Within a mean-field microkinetic model on rev-vdW-DF2 (worse than guessing on published processes), MoSi2 thermal ALD using MoCl5 first, SiH4 second and H2 third, on the Mo/Si-terminated tetragonal MoSi2(110) substrate (doses: 10 Pa for 2 s then 100 Pa for 10 s then 100 Pa for 10 s, with 5 s purges) (remark: this model missed its lab check; some by-products' volatility is assumed; no growth of MoSi2; that may be false, as this functional puts deposition too far uphill; the amount may depend on the film's assumed reach) is found to have a net growth per cycle (GPC) of Mo at 100 °C of 0.00 atoms/nm² and a net growth per cycle (GPC) of Si at 100 °C of 0.00 atoms/nm².

thermal ALD of Mo on Mo(110) from MoCp2Cl2, then CH3CH2OH (doses: 10 Pa for 2 s then 100 Pa for 10 s, with 5 s purges) was studied in a mean-field microkinetic model on optB88-vdW//rev-vdW-DF2 (worse than guessing on published processes) (remark: this model missed its lab check; the precursor already loosens a ligand as it lands; the model has no sink for the precursor's carbon, so any that stays limits growth; no growth of Mo, with solid C favoured; that may be false, as this functional puts deposition too far uphill), where its net growth per cycle (GPC) of Mo at 100 °C equals 0.00 atoms/nm², its net growth per cycle (GPC) of Mo at 200 °C equals 0.00 atoms/nm², its net growth per cycle (GPC) of Mo at 300 °C equals 0.00 atoms/nm² and its net growth per cycle (GPC) of Mo at 400 °C equals 0.00 atoms/nm².